Crystal  Symmetry  System  Theory  Remark  Result
ReAsF  P-6m2  at 0.5 GPa  r2SCAN+rVV10  -  computed energy band gap 0.00 eV
PbSi2CGe2  P3m1  -  PET-OMAD-S (machine-learned potential)  -  V/N 18.4 Å³ per atom
SnTe  Fm-3m  at the lattice parameters of GeTe  SCAN  doubtful  DOS within ~0.2 eV of EF 0.132 states/eV per atom
Ca4SeTe3  P-4m2  -  DFT-PBEsol  -  E_f -1.47 eV per atom
HfSiC2  R3m  (0001)-plane biaxial strain: +0.75%  DFT-PBE  -  strain perpendicular to the (0001) plane -0.393 %
MoWN2  P-6m2  +1.6% biaxial strain in the (10-10) plane  DFT-r2SCAN  -  DOS within ~0.2 eV of EF 0.542 states/eV per atom
Ge2Sc2Se5  P-3m1  -  DFT-HSE06  -  computed Eg (direct) 1.192 eV
BaMoP2O8  C2/m  (001)-plane biaxial strain: +1.6%  r2SCAN+rVV10  doubtful  DOS within ~0.4 eV of EF 0.212 states/eV per atom; spin polarization P close to the Fermi level 100 %